Simulation summary

[DFT-r2SCAN] tetragonal CePa8 (#139): ε″ (interband, 3 eV) = 22, ε″ (interband, 5 eV) = 9.6